{"formula": "ordered Sr0.5Ca0.5IBr", "sg": "#12", "xc": "r2SCAN+rVV10", "volume per atom [Å3/atom]": 39.2}
{"formula": "Mg2P2Se6", "sg": "#162", "case": "temperature: 300, carriers: holes, doping: 19", "xc": "AMSET in r2SCAN with spin-orbit coupling", "AMSET-calculated hole mobility μh at 300 K [cm²/(V s)]": 40, "AMSET-predicted Seebeck coefficient α at nh = 10¹⁹ cm⁻³ and T = 300 K [μV/K]": 334, "(S²σ)_max for hole doping (AMSET, T = 300 K) [μW/(cm K²)]": 12.2}